Relaxed structures from a DFT study of Br at the coincidence interface of Cu(111) with β-Si3N4(0001)

They can include metastable forms and reference structures, such as a clean host or a free molecule. Learned potentials proposed many of the starting structures, and made any amorphous part.

A slab (BrCu59N32Si24), relaxed in r2SCAN with the first 23 atoms held:
116
Lattice="7.5849 0 0 -3.7924 6.5687 0 0 0 37.65" pbc="T T F"
N 2.398 0.211 15.464
N 6.218 1.977 15.464
Si 0.215 2.674 15.516
N 0.006 4.386 15.549
N 2.779 4.402 15.464
Si -1.581 5.061 15.516
Si 1.384 5.423 15.516
Si 2.376 1.151 16.909
Si 5.415 1.488 16.909
N 1.024 2.183 16.947
N 3.798 2.197 16.91
Si 3.604 3.951 16.909
N -2.411 4.607 16.947
N 1.406 6.37 16.947
Cu 0.073 2.856 18.585
Cu -1.353 5.094 18.585
Cu 1.298 5.21 18.585
Cu 3.698 0.677 18.944
Cu 5.165 2.87 18.944
Cu 2.532 3.043 18.944
Cu 1.276 0.68 18.962
Cu 6.373 0.77 18.962
Cu 3.747 5.14 18.962
N 0.006 4.386 6.496
N 2.367 0.26 6.712
N 6.191 1.925 6.712
N 2.837 4.405 6.712
Si -0.025 2.71 6.966
Si 1.473 5.197 6.966
Si -1.43 5.251 6.966
Si 2.404 1.184 8.116
Si 5.373 1.495 8.116
Si 3.619 3.911 8.116
N 3.798 2.197 8.156
N 1.031 2.269 8.218
N -2.34 4.557 8.218
N 1.327 6.332 8.218
N 2.35 0.248 9.64
N 6.21 1.916 9.64
N 0.006 4.386 9.644
N 2.835 4.425 9.64
Si 0.184 2.659 9.695
Si -1.579 5.095 9.694
Si 1.413 5.404 9.695
Si 2.412 1.17 11.1
Si 5.38 1.509 11.1
N 1.013 2.193 11.131
N 3.798 2.197 11.11
Si 3.603 3.911 11.1
N -2.397 4.611 11.131
N 1.402 6.355 11.131
N 2.387 0.226 12.563
N 6.211 1.96 12.563
Si 0.203 2.672 12.588
N 0.006 4.386 12.589
N 2.797 4.404 12.563
Si -1.577 5.072 12.588
Si 1.392 5.414 12.588
Si 2.409 1.169 14.017
Si 5.383 1.508 14.017
N 1.01 2.185 14.038
N 3.798 2.197 14.043
Si 3.603 3.913 14.017
N -2.403 4.617 14.038
N 1.41 6.357 14.038
Cu 0.002 4.39 20.653
Cu 5.048 0.002 20.929
Cu -1.218 2.217 20.942
Cu 1.263 2.213 20.927
Cu -2.515 4.386 20.927
Cu 2.491 4.42 20.941
Cu -1.27 6.529 20.94
Cu 0.002 0.011 20.983
Cu 3.792 2.2 20.956
Cu -0.004 1.482 23.01
Cu 2.516 1.465 22.988
Cu 5.06 1.477 22.985
Cu -1.257 3.675 22.958
Cu 1.237 3.676 22.954
Cu 3.777 3.675 22.987
Cu -2.535 5.85 23.012
Cu -0.006 5.836 22.958
Cu 2.514 5.857 23.008
Cu 3.785 0.747 25.036
Cu 2.506 2.94 25.033
Cu 5.044 2.943 25.035
Cu -1.273 5.124 25.044
Cu 6.309 0.748 25.066
Cu 1.245 0.752 25.069
Cu -0.009 2.944 25.051
Cu 1.247 5.127 25.051
Cu 3.778 5.134 25.068
Cu 2.508 0.022 27.092
Cu 5.04 0.02 27.11
Cu 1.241 2.221 27.124
Cu 3.763 2.218 27.099
Cu 6.304 2.216 27.102
Cu -0.018 4.402 27.115
Cu 2.502 4.403 27.115
Cu 5.039 4.407 27.1
Cu 7.555 0.03 27.154
Cu 2.473 1.462 29.142
Cu 5.07 1.466 29.122
Cu 3.772 3.717 29.142
Cu -0.04 1.508 29.24
Cu -1.269 3.686 29.154
Cu 1.223 3.688 29.214
Cu -0.021 5.845 29.155
Cu -2.542 5.864 29.178
Cu 2.48 5.87 29.246
Cu 3.818 0.771 31.066
Cu 2.59 2.9 31.103
Cu 5.042 2.896 31.065
Cu 1.329 0.766 31.186
Cu 3.824 5.054 31.188
Br -3.336 6.325 33.123

A slab (BrCu59N32Si24), relaxed in r2SCAN with the first 23 atoms held:
116
Lattice="7.5849 0 0 -3.7924 6.5687 0 0 0 37.65" pbc="T T F"
N 2.398 0.211 15.464
N 6.218 1.977 15.464
Si 0.215 2.674 15.516
N 0.006 4.386 15.549
N 2.779 4.402 15.464
Si -1.581 5.061 15.516
Si 1.384 5.423 15.516
Si 2.376 1.151 16.909
Si 5.415 1.488 16.909
N 1.024 2.183 16.947
N 3.798 2.197 16.91
Si 3.604 3.951 16.909
N -2.411 4.607 16.947
N 1.406 6.37 16.947
Cu 0.073 2.856 18.585
Cu -1.353 5.094 18.585
Cu 1.298 5.21 18.585
Cu 3.698 0.677 18.944
Cu 5.165 2.87 18.944
Cu 2.532 3.043 18.944
Cu 1.276 0.68 18.962
Cu 6.373 0.77 18.962
Cu 3.747 5.14 18.962
N 0.006 4.386 6.496
N 2.367 0.26 6.712
N 6.191 1.925 6.712
N 2.837 4.405 6.712
Si -0.025 2.71 6.967
Si 1.473 5.197 6.967
Si -1.43 5.251 6.966
Si 2.404 1.184 8.116
Si 5.373 1.495 8.116
Si 3.619 3.911 8.116
N 3.798 2.197 8.156
N 1.031 2.269 8.218
N -2.34 4.557 8.218
N 1.327 6.332 8.218
N 2.35 0.248 9.64
N 6.21 1.916 9.64
N 0.006 4.386 9.644
N 2.835 4.425 9.64
Si 0.184 2.659 9.695
Si -1.579 5.095 9.695
Si 1.413 5.404 9.695
Si 2.412 1.17 11.101
Si 5.38 1.509 11.101
N 1.013 2.193 11.131
N 3.798 2.197 11.111
Si 3.603 3.911 11.101
N -2.397 4.611 11.131
N 1.402 6.355 11.132
N 2.387 0.226 12.563
N 6.211 1.96 12.563
Si 0.203 2.672 12.588
N 0.006 4.386 12.589
N 2.797 4.404 12.563
Si -1.577 5.072 12.588
Si 1.392 5.414 12.588
Si 2.41 1.169 14.017
Si 5.383 1.508 14.017
N 1.011 2.185 14.038
N 3.799 2.197 14.043
Si 3.603 3.913 14.017
N -2.403 4.617 14.038
N 1.41 6.357 14.038
Cu 0.007 4.388 20.652
Cu 5.054 -0.001 20.93
Cu -1.214 2.215 20.94
Cu 1.268 2.209 20.926
Cu -2.509 4.383 20.925
Cu 2.496 4.418 20.941
Cu -1.265 6.529 20.941
Cu 0.006 0.009 20.983
Cu 3.8 2.199 20.957
Cu 0.004 1.478 23.009
Cu 2.527 1.462 22.986
Cu 5.071 1.472 22.987
Cu -1.244 3.674 22.954
Cu 1.25 3.67 22.956
Cu 3.787 3.672 22.984
Cu -2.523 5.843 23.008
Cu 0.004 5.832 22.96
Cu 2.524 5.852 23.015
Cu 3.801 0.734 25.035
Cu 2.522 2.935 25.034
Cu 5.063 2.941 25.019
Cu 1.261 0.743 25.055
Cu 6.322 0.739 25.073
Cu 0.004 2.943 25.051
Cu -1.255 5.116 25.053
Cu 1.255 5.118 25.057
Cu 3.795 5.125 25.07
Cu 2.532 0.018 27.093
Cu -1.269 2.218 27.089
Cu 1.265 2.213 27.105
Cu 3.793 2.207 27.066
Cu -2.519 4.39 27.095
Cu 2.509 4.418 27.117
Cu 1.274 6.56 27.131
Cu 7.57 0.009 27.151
Cu -0.008 4.39 27.163
Cu -0.004 1.526 29.129
Cu 2.533 1.48 29.119
Cu 5.064 1.458 29.09
Cu 3.775 3.694 29.081
Cu -2.491 5.838 29.123
Cu 1.27 3.709 29.223
Cu 0.035 5.835 29.214
Cu -1.289 3.656 29.256
Cu 2.605 5.906 29.715
Cu 1.213 0.716 31.045
Cu 3.832 0.787 31.084
Cu 6.307 1.568 31.147
Cu 2.624 2.93 31.083
Cu 4.551 4.683 31.132
Br 4.782 2.775 32.746

A slab (Cu60N32Si24), relaxed in r2SCAN with the first 23 atoms held:
116
Lattice="7.5849 0 0 -3.7924 6.5687 0 0 0 37.65" pbc="T T F"
N 2.398 0.211 15.464
N 6.218 1.977 15.464
Si 0.215 2.674 15.516
N 0.006 4.386 15.549
N 2.779 4.402 15.464
Si -1.581 5.061 15.516
Si 1.384 5.423 15.516
Si 2.376 1.151 16.909
Si 5.415 1.488 16.909
N 1.024 2.183 16.947
N 3.798 2.197 16.91
Si 3.604 3.951 16.909
N -2.411 4.607 16.947
N 1.406 6.37 16.947
Cu 0.073 2.856 18.585
Cu -1.353 5.094 18.585
Cu 1.298 5.21 18.585
Cu 3.698 0.677 18.944
Cu 5.165 2.87 18.944
Cu 2.532 3.043 18.944
Cu 1.276 0.68 18.962
Cu 6.373 0.77 18.962
Cu 3.747 5.14 18.962
N 0.006 4.386 6.496
N 2.367 0.26 6.712
N 6.192 1.925 6.712
N 2.837 4.405 6.712
Si -0.025 2.71 6.966
Si 1.474 5.197 6.966
Si -1.43 5.251 6.966
Si 2.404 1.184 8.116
Si 5.373 1.495 8.116
Si 3.619 3.911 8.116
N 3.799 2.196 8.156
N 1.031 2.269 8.218
N -2.34 4.557 8.218
N 1.327 6.332 8.218
N 2.35 0.248 9.64
N 6.21 1.916 9.64
N 0.006 4.386 9.644
N 2.835 4.425 9.64
Si 0.185 2.659 9.695
Si -1.579 5.095 9.695
Si 1.413 5.404 9.695
Si 2.412 1.17 11.1
Si 5.381 1.509 11.1
N 1.013 2.193 11.131
N 3.799 2.196 11.111
Si 3.603 3.91 11.1
N -2.397 4.61 11.131
N 1.402 6.355 11.131
N 2.387 0.226 12.563
N 6.211 1.96 12.563
Si 0.203 2.672 12.588
N 0.006 4.386 12.589
N 2.797 4.404 12.563
Si -1.577 5.072 12.588
Si 1.392 5.414 12.588
Si 2.41 1.169 14.017
Si 5.383 1.508 14.017
N 1.011 2.185 14.038
N 3.798 2.196 14.043
Si 3.603 3.913 14.017
N -2.403 4.617 14.038
N 1.41 6.357 14.038
Cu 0.005 4.389 20.654
Cu 5.051 0 20.928
Cu -1.214 2.217 20.94
Cu 1.267 2.211 20.926
Cu -2.511 4.385 20.926
Cu 2.495 4.417 20.939
Cu -1.266 6.53 20.94
Cu 0.005 0.01 20.981
Cu 3.797 2.199 20.958
Cu 0.003 1.48 23.006
Cu 2.523 1.463 22.987
Cu 5.068 1.474 22.989
Cu -1.25 3.673 22.959
Cu 1.246 3.672 22.955
Cu 3.784 3.672 22.987
Cu -2.526 5.846 23.007
Cu -0.001 5.835 22.96
Cu 2.521 5.853 23.005
Cu 3.793 0.741 25.037
Cu -0.001 2.941 25.049
Cu 2.517 2.935 25.035
Cu 5.055 2.942 25.036
Cu 1.254 5.125 25.049
Cu 1.255 0.746 25.061
Cu 6.32 0.742 25.062
Cu -1.264 5.121 25.051
Cu 3.791 5.13 25.061
Cu -0.009 0.019 27.141
Cu 2.521 0.017 27.102
Cu 5.049 0.016 27.11
Cu -1.27 2.211 27.099
Cu 1.254 2.211 27.111
Cu 3.784 2.208 27.096
Cu -2.533 4.4 27.112
Cu -0.008 4.397 27.124
Cu 2.519 4.399 27.099
Cu 2.499 1.471 29.136
Cu 5.062 1.472 29.136
Cu 3.778 3.691 29.136
Cu -0.014 1.518 29.184
Cu -1.261 3.679 29.185
Cu 1.236 3.682 29.187
Cu -2.51 5.845 29.184
Cu -0.013 5.842 29.185
Cu 2.484 5.84 29.186
Cu 6.309 0.749 31.135
Cu 1.249 0.751 31.133
Cu 3.781 0.792 31.122
Cu 2.555 2.918 31.123
Cu 5.007 2.918 31.123
Cu 3.783 5.133 31.134

A slab (BrCu59N32Si24), relaxed in r2SCAN with the first 23 atoms held:
116
Lattice="7.5849 0 0 -3.7924 6.5687 0 0 0 37.65" pbc="T T F"
N 2.398 0.211 15.464
N 6.218 1.977 15.464
Si 0.215 2.674 15.516
N 0.006 4.386 15.549
N 2.779 4.402 15.464
Si -1.581 5.061 15.516
Si 1.384 5.423 15.516
Si 2.376 1.151 16.909
Si 5.415 1.488 16.909
N 1.024 2.183 16.947
N 3.798 2.197 16.91
Si 3.604 3.951 16.909
N -2.411 4.607 16.947
N 1.406 6.37 16.947
Cu 0.073 2.856 18.585
Cu -1.353 5.094 18.585
Cu 1.298 5.21 18.585
Cu 3.698 0.677 18.944
Cu 5.165 2.87 18.944
Cu 2.532 3.043 18.944
Cu 1.276 0.68 18.962
Cu 6.373 0.77 18.962
Cu 3.747 5.14 18.962
N 0.006 4.386 6.497
N 2.367 0.26 6.713
N 6.191 1.925 6.713
N 2.837 4.404 6.713
Si -0.025 2.71 6.967
Si 1.473 5.197 6.967
Si -1.43 5.251 6.967
Si 2.404 1.184 8.117
Si 5.373 1.495 8.117
Si 3.619 3.911 8.117
N 3.798 2.196 8.158
N 1.031 2.269 8.219
N -2.34 4.557 8.219
N 1.327 6.332 8.219
N 2.35 0.248 9.641
N 6.21 1.916 9.641
N 0.006 4.386 9.645
N 2.835 4.425 9.641
Si 0.184 2.659 9.695
Si -1.579 5.095 9.695
Si 1.413 5.404 9.695
Si 2.412 1.17 11.101
Si 5.381 1.509 11.101
N 1.014 2.193 11.132
N 3.798 2.196 11.111
Si 3.603 3.91 11.101
N -2.397 4.61 11.132
N 1.402 6.355 11.132
N 2.387 0.226 12.563
N 6.211 1.96 12.563
Si 0.203 2.672 12.588
N 0.006 4.386 12.589
N 2.797 4.404 12.564
Si -1.577 5.072 12.588
Si 1.392 5.414 12.588
Si 2.41 1.169 14.017
Si 5.383 1.508 14.017
N 1.011 2.185 14.038
N 3.798 2.196 14.043
Si 3.603 3.913 14.017
N -2.402 4.617 14.038
N 1.41 6.357 14.038
Cu 0.002 4.394 20.651
Cu 5.051 0.004 20.93
Cu -1.215 2.221 20.942
Cu 1.264 2.217 20.925
Cu -2.511 4.389 20.926
Cu 2.492 4.424 20.938
Cu -1.267 6.534 20.942
Cu 0.003 0.014 20.983
Cu 3.796 2.203 20.952
Cu 0.005 1.485 23.013
Cu 2.524 1.472 22.983
Cu 5.067 1.482 22.984
Cu -1.25 3.68 22.961
Cu 1.243 3.68 22.954
Cu 3.783 3.678 22.982
Cu -0.001 5.841 22.963
Cu -2.526 5.852 23.009
Cu 2.523 5.859 23.012
Cu 3.791 0.752 25.035
Cu 2.51 2.948 25.031
Cu 5.052 2.954 25.033
Cu 1.262 0.756 25.064
Cu 6.31 0.758 25.064
Cu -0.004 2.955 25.052
Cu -1.265 5.13 25.053
Cu 1.249 5.134 25.052
Cu 3.793 5.133 25.064
Cu -0.007 0.031 27.105
Cu 2.53 0.018 27.118
Cu 5.036 0.022 27.116
Cu -1.271 2.238 27.105
Cu 1.249 2.243 27.121
Cu 3.768 2.228 27.076
Cu -2.521 4.408 27.125
Cu 0.003 4.401 27.149
Cu 2.498 4.408 27.108
Cu -0.017 1.518 29.131
Cu 2.482 1.5 29.109
Cu 5.034 1.502 29.127
Cu 3.747 3.709 29.107
Cu 2.496 5.868 29.131
Cu -1.262 3.684 29.201
Cu -2.534 5.868 29.163
Cu -0.005 5.854 29.201
Cu 2.327 3.057 31.026
Cu 1.193 0.777 31.105
Cu 6.256 0.803 31.098
Cu 3.685 0.902 31.121
Cu 4.873 2.974 31.116
Cu 3.741 5.191 31.107
Br 0.225 4.317 31.398

A slab (BrCu60N32Si24), relaxed in r2SCAN with the first 23 atoms held:
117
Lattice="7.5849 0 0 -3.7924 6.5687 0 0 0 37.65" pbc="T T F"
N 2.398 0.211 15.464
N 6.218 1.977 15.464
Si 0.215 2.674 15.516
N 0.006 4.386 15.549
N 2.779 4.402 15.464
Si -1.581 5.061 15.516
Si 1.384 5.423 15.516
Si 2.376 1.151 16.909
Si 5.415 1.488 16.909
N 1.024 2.183 16.947
N 3.798 2.197 16.91
Si 3.604 3.951 16.909
N -2.411 4.607 16.947
N 1.406 6.37 16.947
Cu 0.073 2.856 18.585
Cu -1.353 5.094 18.585
Cu 1.298 5.21 18.585
Cu 3.698 0.677 18.944
Cu 5.165 2.87 18.944
Cu 2.532 3.043 18.944
Cu 1.276 0.68 18.962
Cu 6.373 0.77 18.962
Cu 3.747 5.14 18.962
Br -2.574 4.622 4.735
N -0.035 4.395 6.533
Si -1.632 5.209 6.634
N 2.381 0.27 6.756
N 6.225 1.887 6.754
N 2.716 4.37 6.793
Si -0.017 2.743 6.966
Si 1.374 5.207 7.004
Si 2.416 1.183 8.13
Si 5.376 1.505 8.137
Si 3.603 3.934 8.13
N -2.385 4.623 8.14
N 3.803 2.216 8.181
N 1.024 2.256 8.232
N 1.306 6.356 8.253
N -0.007 4.387 9.649
Si -1.595 5.11 9.611
N 2.357 0.257 9.653
N 6.204 1.929 9.663
Si 0.18 2.663 9.697
N 2.819 4.431 9.667
Si 1.396 5.406 9.706
Si 2.406 1.172 11.099
Si 5.374 1.512 11.107
N 1.009 2.195 11.142
N 3.794 2.204 11.126
Si 3.61 3.924 11.099
N -2.392 4.622 11.101
N 1.393 6.36 11.149
N 2.385 0.228 12.568
N 6.207 1.964 12.574
Si 0.201 2.675 12.588
N 0.006 4.387 12.602
N 2.802 4.41 12.572
Si -1.578 5.073 12.561
Si 1.391 5.414 12.59
Si 2.407 1.17 14.01
Si 5.379 1.507 14.014
N 1.009 2.185 14.046
Si 3.609 3.916 14.011
N -2.398 4.619 14.036
N 1.409 6.357 14.049
N 3.796 2.197 14.06
Cu 0.005 4.387 20.655
Cu -1.215 2.215 20.939
Cu 1.266 2.21 20.926
Cu -2.511 4.383 20.927
Cu 2.495 4.416 20.938
Cu -1.267 6.528 20.938
Cu 1.258 6.567 20.928
Cu 0.004 0.008 20.983
Cu 3.797 2.197 20.959
Cu 0.002 1.478 23.006
Cu 2.522 1.46 22.987
Cu 5.067 1.471 22.989
Cu -1.251 3.669 22.959
Cu 1.245 3.67 22.955
Cu 3.783 3.669 22.987
Cu -2.527 5.843 23.007
Cu -0.002 5.832 22.959
Cu 2.52 5.85 23.005
Cu 3.791 0.737 25.037
Cu -0.002 2.937 25.049
Cu 2.516 2.931 25.035
Cu 5.053 2.938 25.036
Cu 1.252 5.121 25.049
Cu 1.254 0.742 25.061
Cu 6.319 0.737 25.062
Cu -1.266 5.116 25.051
Cu 3.79 5.125 25.061
Cu 2.519 0.012 27.102
Cu 5.047 0.011 27.11
Cu 7.574 0.014 27.141
Cu -1.272 2.205 27.1
Cu 1.253 2.206 27.111
Cu 3.782 2.203 27.096
Cu -2.535 4.395 27.112
Cu -0.01 4.392 27.124
Cu 2.517 4.394 27.1
Cu 2.497 1.465 29.137
Cu 5.06 1.467 29.137
Cu 3.776 3.685 29.137
Cu -0.016 1.513 29.185
Cu -1.263 3.674 29.186
Cu 1.234 3.676 29.188
Cu -2.512 5.839 29.184
Cu -0.015 5.836 29.186
Cu 2.482 5.835 29.187
Cu 1.247 0.746 31.134
Cu 6.308 0.743 31.136
Cu 3.779 0.787 31.123
Cu 2.553 2.913 31.123
Cu 5.005 2.913 31.123
Cu 3.781 5.127 31.135
